r²SCAN gives substitutional B on Si sites at the (111) twin boundary of MnP-type NiSi (solute on the Si site 1.1 Å away from the interface plane, boundary area of 1.14 nm² per solute atom) (remark: not checked against measurements) an impurity segregation energy with respect to a substitutional lattice site in bulk NiSi (negative if bound) of -0.51 eV.